Computed values

[mBEEF] NbZr2TiN2 in Amm2, No. 38, keeping the HfZr2TiN2 lattice: optical reflectivity at a wavelength of 589 nm = 50.85 %, n(589 nm) = 3.348, extinction coefficient k at 589 nm = 2.888, n(193 nm) = 1.676, extinction coefficient k at 193 nm = 2.143
[DFT-HSE06] CrPt9Ag2 in P4/mmm: density of electronic states g(E) within roughly 0.4 eV on either side of the Fermi level = 0.609 states/eV per atom, spin polarisation in the vicinity of the Fermi level = 6.59 %, largest local magnetic moment (spin contribution) = 3.208 μ_B
[DFT-r2SCAN] Au7Pd2In2 in Immm, No. 71: density of electronic states g(E) within roughly 0.4 eV on either side of the Fermi level = 0.305 states/eV per atom
[MACE-MPA-0 (machine-learned potential)] CaCoGa6 in P4/mmm, No. 123: lowest ω_opt(Γ) (< 0 if imaginary) = 57.48 cm⁻¹
[DFT-HSE06] K2AlH5 in P4/mmm, No. 123: mean atomic volume = 15.5 A^3/atom
[DFT-PBEsol] ScZr2In3 in Cmmm, No. 65: density of electronic states g(E) within roughly 0.2 eV on either side of the Fermi level = 0.781 states/eV per atom
[HSE06+D3] S in P21/c, -2.4% uniaxial strain along [001]: lattice parameter along the a axis = 10.78 Å, cell parameter along the b axis = 7.476 Å, lattice constant c = 15.88 Å, density ρ = 1.928 g/cm³, mean nearest-neighbour distance = 2.034 Å, shortest S–neighbor distance in the first coordination shell = 2.031 Å; vs measured: unstrained S (rhombic α, Fddd): density 2.07 g/cm³ (293 K)
[DFT-HSE06] CuNiO2 in R-3m, No. 166, keeping the CuFeO2 lattice (remark: doubtful: a control may not isolate what it is meant to, or may not be quite as described): largest local magnetic moment (spin contribution) = 1.300 μ_B
[DFT-r2SCAN] Mn4VPtC2 in Immm: density of electronic states g(E) within roughly 0.2 eV on either side of the Fermi level = 0.973 states/eV per atom
[MACE-MPA-0 (machine-learned potential)] Mn14CrCo in P4/mmm, No. 123, at p = 12 GPa: mean atomic volume = 10.5 A^3/atom
[DFT-r2SCAN] Cd3Hg2S3Te2 in I-4m2, No. 119, +2.4% [001] uniaxial strain: mean atomic volume = 29.4 A^3/atom
[rVV10] C6H2B2Cl2Se4 in P-1, No. 2, at p = 2 GPa: average electron effective mass = 1.05 mₑ
[DFT-PBEsol] Ga5NPAs3 in Cm: mean atomic volume = 19.4 A^3/atom
[DFT-r2SCAN] VCu7 in Fm-3m: mean atomic volume = 12.0 A^3/atom
[HISS] AuSi4Sb2 in C2/m, No. 12, biaxially strained by -2% in the (001) plane: mean atomic volume = 20.8 A^3/atom
[rSCAN] Rh4CuAl5 in P4/mmm, No. 123: density of electronic states g(E) within roughly 0.2 eV on either side of the Fermi level = 0.230 states/eV per atom